Simulation summary

Crystal & Space group & System & Functional & Remark & Result \\
\hline
CGeSi₂ & Cm, No. 8 & +2% uniaxial strain along [010], other dimensions held & DFT-PBEsol & - & N(E) within ~0.2 eV of E_F 0.158 states/eV per atom; elastic strain energy 2.876 meV per atom; axial stress under uniaxial loading (tensile positive) 3.380 GPa \\
Co₂FeMnNi₄ & Pmm2, No. 25 & - & rSCAN & - & N(E) within ~0.2 eV of E_F 0.639 states/eV per atom; spin polarization near the Fermi level -52.95 %; max. atomic spin moment m_s 3.382 Bohr magnetons \\
zinc silicon nitride & P-6m2, No. 187 & - & r2SCAN+D3(BJ) & - & N(E) within ~0.2 eV of E_F 0.253 states/eV per atom; Fermi-surface average of v_F 5.238 10⁵ m/s \\
Al₄Ni₃Pt & Cmmm, No. 65 & +4.5% shear strain between [001] and [010] & DFT-r2SCAN & - & N(E) within ~0.2 eV of E_F 0.357 states/eV per atom \\
CuNi₂Zn₃ & P4/mmm, No. 123 & +2% biaxial strain in the (110) plane & RPBE & - & N(E) within ~0.2 eV of E_F 0.424 states/eV per atom; elastic strain energy 7.126 meV per atom; mean biaxial stress (tension positive) 4.200 GPa \\
CuRh₂ & I4/mcm, No. 140 & +1.5% biaxial strain in the (100) plane, other dimensions held & WC & - & N(E) within ~0.2 eV of E_F 1.488 states/eV per atom; spin polarization near the Fermi level -11.56 %; max. atomic spin moment m_s 0.793 Bohr magnetons \\
L21 AgAuZn₂ & - & +0.8% biaxial strain in the (001) plane & BLYP & - & N(E) within ~0.2 eV of E_F 0.266 states/eV per atom; Fermi-surface average of v_F 13.56 10⁵ m/s; mean biaxial stress (tension positive) -0.898 GPa \\
BaS₆SnTi₂ & P4/mmm, No. 123 & on the lattice of PbTi2SnS6 & DFT-PBE & doubtful & N(E) within ~0.2 eV of E_F 0.247 states/eV per atom \\
lanthanum digermanide & I4/mmm, No. 139 & - & vdW-DF-cx & - & N(E) within ~0.2 eV of E_F 0.507 states/eV per atom; Fermi-surface average of v_F 6.253 10⁵ m/s \\
AuSbSeTe & R3m, No. 160 & - & RPBE & - & N(E) within ~0.2 eV of E_F 0.313 states/eV per atom; Fermi-surface average of v_F 8.500 10⁵ m/s \\
NiAs-type molybdenum mononitride & P6₃/mmc, No. 194 & +2.25% biaxial strain in the (0001) plane & DFT-PBE & - & N(E) within ~0.2 eV of E_F 0.499 states/eV per atom; Fermi-surface average of v_F 6.546 10⁵ m/s; elastic strain energy 19.62 meV per atom; mean biaxial stress (tension positive) 13.14 GPa \\
CuINZn & R3m, No. 160 & - & DFT-r2SCAN & - & N(E) within ~0.2 eV of E_F 0.748 states/eV per atom; Fermi-surface average of v_F 2.959 10⁵ m/s \\
CHf₂N₃SiTi₃ & Imm2, No. 44 & - & DFT-PBE & - & N(E) within ~0.2 eV of E_F 0.421 states/eV per atom \\
Fe₂NiPt & Pmmm, No. 47 & - & WC & - & N(E) within ~0.2 eV of E_F 0.629 states/eV per atom; Fermi-surface average of v_F 4.010 10⁵ m/s; spin polarization near the Fermi level -37.83 %; max. atomic spin moment m_s 2.648 Bohr magnetons \\
Hf2Ti2VN5 & R3m & - & DFT-PBE & - & N(E) within ~0.2 eV of E_F 0.464 states/eV per atom \\
BePb₂SrTi & P4/nmm, No. 129 & on the lattice of CaBeTiPb2 & r2SCAN+rVV10 & - & N(E) within ~0.2 eV of E_F 0.311 states/eV per atom; spin polarization near the Fermi level -1.90 %; max. atomic spin moment m_s 1.350 Bohr magnetons \\
NiPt2 & Fm-3m & - & DFT-r2SCAN & - & N(E) within ~0.2 eV of E_F 0.654 states/eV per atom; Fermi-surface average of v_F 3.377 10⁵ m/s; spin polarization near the Fermi level -41.00 %; max. atomic spin moment m_s 1.217 Bohr magnetons \\
YScFe4 & F-43m & -1.5% biaxial strain in the (001) plane & DFT-PBE & - & N(E) within ~0.2 eV of E_F 0.842 states/eV per atom; spin polarization near the Fermi level 10.02 %; max. atomic spin moment m_s 1.780 Bohr magnetons \\
Al₄Mo₂NiRh & R-3m, No. 166 & at 4 GPa & DFT-PBE & - & N(E) within ~0.2 eV of E_F 1.084 states/eV per atom \\
PtSSe₃V & P3m1, No. 156 & +4.5% shear strain between [1-100] and [0001] & DFT-PBEsol & - & N(E) within ~0.2 eV of E_F 0.462 states/eV per atom; spin polarization near the Fermi level 76.94 %; max. atomic spin moment m_s 1.360 Bohr magnetons \\
LiS₄Zr₂ & C2/m, No. 12 & -1.2% biaxial strain in the (100) plane & DFT-PBEsol & - & N(E) within ~0.2 eV of E_F 0.297 states/eV per atom; elastic strain energy 2.980 meV per atom; mean biaxial stress (tension positive) -2.087 GPa \\
Ga4AlAs2Sb3 & R3m & - & DFT-PBE & doubtful & N(E) within ~0.2 eV of E_F 0.033 states/eV per atom \\
ordered In₀.₅Al₀.₅As₀.₅Sb₀.₅ & R3m, No. 160 & on the lattice of GaAlAsSb & DFT-PBEsol & - & N(E) within ~0.2 eV of E_F 0.051 states/eV per atom \\
N₂WZr & P-6m2, No. 187 & - & WC & - & N(E) within ~0.2 eV of E_F 0.373 states/eV per atom; Fermi-surface average of v_F 6.436 10⁵ m/s \\